DFT-PBEsol gives CuGePSe (R3m) (remark: without LO-TO splitting) a top zone-centre optical mode of 376 1/cm.
EAM (force field) gives PdPt5Fe2 (I4/mmm) (remark: not the ground state; without LO-TO splitting) a top zone-centre optical mode of 225 1/cm.
PET-OMat-S (machine-learned potential) predicts that GaAlB2N4 (Amm2) ((001) biaxial strain, ε_∥ = -2.25%, ε_⊥ = 0) (remark: without LO-TO splitting) has a top zone-centre optical mode of 961 1/cm.
DFT (r2SCAN) predicts that NiGe (P213) (remark: without LO-TO splitting) has a top zone-centre optical mode of 246 1/cm.
DFT (r2SCAN) predicts that La2TaNb3Au4 (C222) (in the La2TaNb3Ir4 lattice) (remark: without LO-TO splitting) has a top zone-centre optical mode of 245 1/cm.
DFT-PBEsol predicts that Cs2CuAuI6 (I4/mmm) (remark: without LO-TO splitting) has a top zone-centre optical mode of 256 1/cm.
DFT (r2SCAN) predicts that CsKIn2O2 (Cm) (under +1.2% shear between [001] and [010]) (remark: without LO-TO splitting) has a top zone-centre optical mode of 399 1/cm.
DFT-PBEsol gives In2AlP2As (Cm) (at p = 1 GPa) (remark: without LO-TO splitting) a top zone-centre optical mode of 411 1/cm.
DFT-PBEsol predicts that RuCoNiAl3 (P4mm) (remark: without LO-TO splitting) has a top zone-centre optical mode of 391 1/cm.
hybrid DFT (HSE06) predicts that CdPd2Cu (Fm-3m) (on the lattice of ZnPd2Cu) (remark: without LO-TO splitting) has a top zone-centre optical mode of 235 1/cm.
DFT-PBEsol gives AgGa2AsSe2 (I-4m2) (remark: without LO-TO splitting) a top zone-centre optical mode of 265 1/cm.
DFT-PBEsol gives MgRh5 (R32) (biaxial ε_∥ = -1.2%, (0001) plane) (remark: without LO-TO splitting) a top zone-centre optical mode of 340 1/cm.
DFT-PBEsol gives PdIn (Pm-3m) (uniaxial ε_[110] = +1.6%, ε_⊥ = 0) (remark: without LO-TO splitting) a top zone-centre optical mode of 146 1/cm.
DFT (r2SCAN) gives K2Na2SnO4 (C2/m) (in the K2Na2PbO4 lattice) (remark: without LO-TO splitting) a top zone-centre optical mode of 503 1/cm.
DFT-PBEsol predicts that RhPdZnAl (P4mm) (remark: without LO-TO splitting) has a top zone-centre optical mode of 332 1/cm.
DFT (r2SCAN) gives InGa2Al2As5 (Cm) (remark: without LO-TO splitting) a top zone-centre optical mode of 361 1/cm.